Q: What does LAK give for a neutral aluminum-on-gallium antisite (next to 1 As and 3 P) in Al₅Ga₃P₄As₄ (space group R3m) (48-atom cell, from the pure elements) (remark: doubtful: it includes the strain energy of another functional's geometry)?
A: The formation energy E_f is -0.32 eV.